- Na1 O4 Si1 Yb1 [Pnma, orthorhombic], at a temperature of 300 K: DFT-r2SCAN cutoff frequency for 50% of the phonon heat transport in 100 nm grains 73 cm⁻¹, cutoff frequency for 90% of the phonon heat transport in 100 nm grains 193 cm⁻¹
- Ga1 La1 O1 Se2 [Pca21, orthorhombic]: DFT-r2SCAN largest phonon frequency in the Brillouin zone 502 cm⁻¹, highest LO phonon frequency at Γ 502 cm⁻¹, arithmetic mean of the phonon frequencies 187 cm⁻¹, θ_D (from mean phonon frequency) 359 K, largest gap in the vibrational density of states (VDOS) 0 cm⁻¹, phonon zero-point energy E_ZP 34.8 meV atom⁻¹
- B3 Ca4 Na1 O9 [Ama2, orthorhombic], electrons: r2SCAN + spin-orbit coupling absolute Seebeck coefficient S(T = 900 K) at doping level N = 1e+18 cm⁻³ -567 μV/K, absolute Seebeck coefficient S(T = 900 K) at doping level N = 1e+19 cm⁻³ -370 μV/K, absolute Seebeck coefficient S(T = 900 K) at doping level N = 1e+20 cm⁻³ -183 μV/K
- MgHgSe2 [R3m]: r2SCAN+rVV10 and r2SCAN maximum squared thickness-shear coupling factor 4.2 %, largest thin-film piezoelectric coefficient e_31,f 0.42 C/m², maximum harvesting FOM (e_31,f)²/(ε_0ε_r) 1.5 GPa
- BiCuS2 [Pnma], electrons: r2SCAN + spin-orbit coupling (remark: The undoped crystal's own electrons and holes change the coefficient by 10 μV/K or more up to 10¹⁸ per cm³ at 600 K and up to 10²⁰ at 900 K, and the second set's often at heavier doping and lower temperature too. Those values hang on the gap, and on giving electrons and holes the same relaxation time. r2SCAN usually makes a gap too narrow. HSE06 gives these bands a gap of 1.07 eV) absolute Seebeck coefficient S(T = 900 K) at doping level N = 1e+18 cm⁻³ -192 μV/K, absolute Seebeck coefficient S(T = 900 K) at doping level N = 1e+19 cm⁻³ -279 μV/K, absolute Seebeck coefficient S(T = 900 K) at doping level N = 1e+20 cm⁻³ -346 μV/K, absolute Seebeck coefficient S(T = 900 K) at doping level N = 1e+21 cm⁻³ -173 μV/K
- ordered Ga0.75Al0.25N [Pm, monoclinic], holes: HSE06 + spin-orbit coupling maximum S²σ/τ at 300 K 13 ×10¹⁰ W/(m K² s), maximum S²σ/τ at 600 K 39 ×10¹⁰ W/(m K² s), maximum S²σ/τ at 900 K 65 ×10¹⁰ W/(m K² s)
- Cr2 In1 O6 V1 [R3, rhombohedral], at a temperature of 300 K: r2SCAN+U phonon thermal conductivity (κ_ph) 12 W/mK, isotope-pure lattice thermal conductivity (LTC) 12 W/mK, lattice thermal conductivity at a grain size of 100 nm 6.0 W/mK, thermal diffusivity of the lattice 4.1 mm²/s, C_V 2.94 MJ/(m³ K), heat-capacity-weighted anharmonic phonon linewidth as a percentage of frequency 1.3
- As5 Co5 Ta4 [I-4, tetragonal]: r2SCAN + spin-orbit coupling (remark: The undoped crystal's own electrons and holes change the coefficient by 10 μV/K or more up to 10¹⁹ per cm³ at 900 K, and the second set's often at heavier doping and lower temperature too. Those values, of which some even have their sign reversed, hang on the gap, and on giving electrons and holes the same relaxation time. r2SCAN usually makes a gap too narrow. HSE06 gives these bands a gap of 1.81 eV; The holes are so heavy that they may hop rather than move in bands, which the calculation assumes) ratio of a-axis electrical conductivity to relaxation time at 900 K without doping 0.0072 ×10¹⁸ per Ω m s, σ_c/τ (undoped, 900 K) 0.011 ×10¹⁸ per Ω m s